Q: What does AM05 give for a (1 0 0)-oriented surface of TiRuAgAl (I4̄m2) (5.6 Å film) (remark: doubtful: it includes the strain energy of another functional's geometry)?
A: The surface formation energy is 2.08 J/m².

Q: What does r2SCAN+D3(BJ) give for ZrMoS₂Te₂ (Cm)?
A: The D(E) averaged from about 0.4 eV below to about 0.4 eV above E_F is 0.588 states/eV per atom.